According to LAK on r2SCAN geometries, an In atom (neighbours O at 2.05, 2.07, 2.13, 2.13 and 2.17 Å; nearest metal Ga at 2.94 Å; 2.67 Å from the defect) at interstitial H (charge +1; as a hydroxyl; nearest metals In at 2.6 Å, In at 2.7 Å, Zn at 2.8 Å, Zn at 3.0 Å and In at 3.1 Å) in underdense amorphous InGaZnO4 of density 5.53 g/cm³ (remark: such values missed their lab check, which had only other elements; a learned potential made the glass) has a C_Q (e²qQ/h) of ¹¹⁵In of 218 MHz and a η_Q of 0.30.